First-principles data

r²SCAN+rVV10+SOC run on Y4Bi3 (I-43d), Cd substituting for Bi, 1 in 12 finished: density of states within about 0.4 eV of the Fermi level = 0.901 states/eV per atom
TM run on intermetallic SrHgPb (Cmc21), Ta-for-Sr substitution, 1 out of 8 finished: density of states within about 0.4 eV of the Fermi level = 0.426 states/eV per atom
SOGGA11 run on CdAl2S3Se (P1), P-for-Se substitution, 1 out of 5 (remark: doubtful) finished: theoretical widest gap near the Fermi level = 1.923 eV
DFT (PBEsol) run on neptunium rhodium germanide (NpRh2Ge2) (I4/mmm), Si-for-Ge substitution, Si doping level: 25% finished: lattice constant a = 4.030 Å, lattice constant c = 10.34 Å, mean distance from the doped site to its 5 nearest neighbours = 2.382 Å, change in volume per atom = -1.728 %
PET-MAD-S 1.6 (machine-learned potential) run on intermetallic BaMg6Zn4 (P-6m2), In-for-Zn substitution (8-fold site), 1 out of 12 finished: substitution energy = -0.39 eV
r2SCAN meta-GGA run on L12 Ni3Fe (Pm-3m), Pd-for-Fe substitution, 1 out of 8 finished: substitution energy = 0.82 eV
r²SCAN+D3(BJ)-ATM+SOC run on ordered In0.25Al0.75As0.25Sb0.75 (Amm2), Ga-for-Al substitution (next to 1 As and 3 Sb), 1 out of 12 (remark: doubtful: it includes the strain energy of another functional's geometry) finished: substitution energy = 0.15 eV
MS-B86bl run on ordered Sn0.5Ge0.5 (P21), neutral Ge monovacancy (site 1 of 3), in the tin-rich limit, using a cell of 24 atoms (remark: doubtful: it includes the strain energy of another functional's geometry) finished: defect formation energy = 1.33 eV
DFT (PBEsol) run on yttrium aluminum indium nitride (YAl2InN4) (C2/m) (remark: doubtful) finished: hole mass (harmonic mean over directions) = 1.005 m_e
DFT (PBEsol) run on osmium germanide (OsGe) (P213) (remark: doubtful) finished: mean electron mass = 4.87 electron masses
r²SCAN+rVV10 run on chromium zirconium tantalum carbide (CrZrTaC3) (Imm2), (0 1 0) slab, 8.9 Å thick layer finished: surface energy = 1.87 J/m²
r²SCAN+D3(BJ)-ATM run on barium rhodium palladium antimonide (Ba2Rh3PdSb4) (C222), Cd-for-Sb substitution (site 2 of 3), 1 out of 12 (remark: doubtful: it includes the strain energy of another functional's geometry) finished: substitution energy = 1.03 eV
DFT (PBEsol) run on intermetallic ScRh3 (Pm-3m), (3 1 1) slab, 4.7 Å thick layer finished: work function = 4.55 eV
DFT-LDA run on intermetallic CaMg2Cu2 (Cmc21), (1 1 0) slab, 8.1 Å thick layer finished: work function = 3.63 eV
DFT-LDA run on ordered Cd0.5Zn0.5S (Pmc21), (1 1 0) slab, 10.2 Å thick layer finished: electron affinity = 4.34 eV
SCAN+rVV10 run on intermetallic Mg14InBi (P-6m2), neutral He interstitial, 48-atom simulation cell finished: density of states within about 0.4 eV of the Fermi level = 0.392 states/eV per atom